| Formula | Space group | Functional | Bulk modulus [GPa] |
|---|---|---|---|
| TaTi$_3$Si$_4$ | Pm | DFT (PBEsol) | 170 |
| LaRh$_2$GeP | I4mm | PET-OMAD-S (machine-learned potential) | 129 |
| BaYAgSe$_3$ | Cmcm | r2SCAN meta-GGA | 48 |
| VMoSi$_2$ | Pmm2 | DFT (PBEsol) | 195 |
| Pt$_5$Sn | C2/m | HSE06 hybrid DFT | 238 |
| Ba2LaAu | P4/mmm | DFT (PBEsol) | 22 |
| NaFeS3 | R-3 | r2SCAN meta-GGA | 44 |
| YSc$_2$Rh$_3$Ni$_6$ | C2/m | PET-OMat-S (machine-learned potential) | 142 |
| Cu$_3$Ir$_4$Ge$_2$ | P-3m1 | DFT (PBEsol) | 249 |
| LaGd$_2$Al$_3$Te$_6$ | P1 | r2SCAN meta-GGA | 52 |
| Ru2GaAl | P4/mmm | SG4 | 227 |
| La$_2$ScAu | P4mm | DFT (PBEsol) | 38 |